| Formula | Symmetry | System | Method | Remark | Result |
|---|---|---|---|---|---|
| Ca2PtAu | P4/mmm | (110) surface, 5.0 Å film | HSE03 | doubtful: it includes the strain energy of another functional's geometry | surface energy γ 0.65 J m⁻² |
| tetragonal Al₂MoO₆ | P4₂/mnm, No. 136 | - | PBEsol | - | calculated lowest direct band-gap energy E_dir 0.843 eV |
| orthorhombic Zn₂CdTe₃(100) slab | Cmc2₁, No. 36 | 19.7 Å film | r2SCAN+rVV10 | - | electron affinity (EA) 3.53 eV |
| tetragonal MgYAu₂(110) slab | P4/mmm, No. 123 | 4.8 Å film | HSE06 | doubtful | density of states within about 0.2 eV of the Fermi energy 0.625 states/eV per atom |
| Ti8Ga4CN3 | P-3m1 | - | MACE-MPA-0 (machine-learned potential) | - | heat of formation -1.13 eV/atom |
| rhombohedral Y₈GeP₃Te₄ | R3̄m, No. 166 | Yᵢ⁰, 32-atom cell, from the pure elements | PBEsol | - | defect formation enthalpy ΔHf 4.14 eV |
| tetragonal TiCo₂Al₂ | I4/mmm, No. 139 | - | r2SCAN | - | lattice parameter a 2.838 Å; c-axis length 16.58 Å |
| B7P2As3Sb2 | R3m | - | r2SCAN | - | calculated maximum bandgap in the neighbourhood of the Fermi energy 0.532 eV; calculated energy gap between occupied and unoccupied states 0.532 eV |
| MgLa2Si2 | P4/mbm | Ca substituting for La, 1 in 12 | r2SCAN | doubtful: it includes the strain energy of another functional's geometry | ΔE_sub 0.72 eV |
| Mg5CuNi2O8 | P4/mmm | neutral Mg vacancy (site 1 of 2), 32-atom cell | r2SCAN | doubtful | density of states within about 0.4 eV of the Fermi energy 0.147 states/eV per atom; spin polarization near the Fermi level 64.57 %; total spin moment per cell 4.694 Bohr magnetons; maximum site-projected spin moment 1.567 Bohr magnetons |
| orthorhombic Au₂Zn₂Al(100) slab | Cmc2₁, No. 36 | 8.7 Å film | HSE06 | doubtful: it includes the strain energy of another functional's geometry | surface energy γ 0.97 J m⁻² |
| B2 ZrCo(110) slab | Pm3̄m, No. 221 | 13.3 Å film | EAM (force field) | not the ground state | surface energy γ 1.99 J m⁻² |
| tetragonal V₅W₁₁ | P4/mmm, No. 123 | v_W⁰ (site 1 of 4), 32-atom cell, W-rich | r2SCAN | - | defect formation enthalpy ΔHf 4.43 eV |
| monoclinic Cd₄ZnTe₅(010) slab | Cm, No. 8 | 4.5 Å film | r2SCAN | - | IP 5.62 eV |
| tetragonal SrMg₂H₆ | P4/mmm, No. 123 | V_H⁰ (site 1 of 3), 72-atom cell | r2SCAN | - | average outward displacement of the defect's nearest neighbors 0.023 Å; maximum displacement of a host atom from its unrelaxed position 0.034 Å |
| monoclinic TaWS₃Se | Pm, No. 6 | - | r2SCAN+D3(BJ) | - | lattice parameter a 5.694 Å; unit-cell parameter b 3.281 Å; c-axis length 12.40 Å |